Calculated properties

| crystal | case | functional | result |
|---|---|---|---|
| bixbyite indium(III) oxide | N dopant on an O site (N_{O}), charge -1, atom: In with 1 N at 2.14 Å and 5 O at 2.16 to 2.30 Å, 2.1 Å from the defect | r²SCAN | Bader charge of In (ground state) 1.85 e; change in the Bader charge of In (from the perfect crystal) -0.08 e |
| breakdown of CHNH2 already adsorbed on Ni/Si-terminated NiSi(111) into NH2* and CH* | - | rev-vdW-DF2 | C-N distance in the transition state (breaking bond) 2.18 Å; magnitude of the transition state's imaginary frequency (rigid slab) 380 cm-1; net Bader charge on the adsorbate in the transition state -1.77 e; zero-point correction to the forward barrier -0.12 eV |